First-principles data

Crystal  Symmetry  Theory  Result
Au1 Ge4 Ir3 Y2  No. 115  DFT (r2SCAN)  volume 18.2 Å^3/atom
Ga4 Ni1 Pt1  No. 123  DFT (r2SCAN)  L* 78; colour parameter a* 11; CIE b* 9; C* (CIELAB color) 14
La5 Sn1 Zn2  No. 140  DFT (r2SCAN)  calculated E$_{gap}$ with SO coupling 0.00 eV
In8 La2 Ru1  No. 123  DFT (r2SCAN)  second-order elastic constant C$_{11}$ 122 GPa; second-order elastic constant C$_{12}$ 35.8 GPa; second-order elastic constant C$_{13}$ 40.4 GPa; second-order elastic constant C$_{33}$ 114 GPa; second-order elastic constant C$_{44}$ 40.6 GPa; second-order elastic constant C$_{66}$ 38.9 GPa
Ba3TeSe2  Immm  r²SCAN+rVV10  hole mass along the a-axis 0.50 mₑ; m$_{h}$* along c 0.88 mₑ; hole effective mass along b 1.1 mₑ
KAu5  P6/mmm  DFT (r2SCAN)  DOS(E$_{F}$) (with SOC) 0.23 per eV per atom
Tl4HfS4  P-1  r²SCAN+rVV10  calculated minimum direct band gap with spin-orbit coupling 1.72 eV
Cr1 Rh2 Ru1  No. 25  DFT (r2SCAN)  minimum Cr–Rh interatomic distance 2.64 Å; minimum Cr–Ru interatomic distance 2.64 Å; minimum Ru–Rh interatomic distance 2.64 Å
Cd(H$_{2}$PO$_{4}$)$_{2}$·2H$_{2}$O  No. 14  r²SCAN+rVV10  bulk modulus 45 GPa
SrLa3Au2  Pmc21  DFT (r2SCAN)  DOS at E$_{F}$ 1.09 per eV per atom
F6 Li3 V1  No. 15  r²SCAN+U shifted to the HSE06 gap  long-wavelength index of refraction 1.45; high-frequency dielectric constant 2.11; n(589 nm) 1.46; double refraction at long wavelengths 0.034; birefringence value (Δn) at λ = 589 nm 0.036; Abbe number (ν$_{d}$) 76
RaZn(CO3)F2  P63/m  hybrid DFT (HSE06)  calculated direct gap E$_{g}$^dir 6.85 eV; calculated E$_{gap}$ with SO coupling 6.80 eV; calculated minimum direct band gap with spin-orbit coupling 6.84 eV